According to r2SCAN, H at the Σ5 (210)[001] symmetric tilt grain boundary of Ir (fcc) (interstitial solute, N/A = 3.03 nm⁻²) has a minimum H–Ir separation of 1.81 Å, a QTAIM (Bader) atomic charge of the H solute of -0.03 e and a normal expansion relative to the clean grain boundary of 0.04 Å.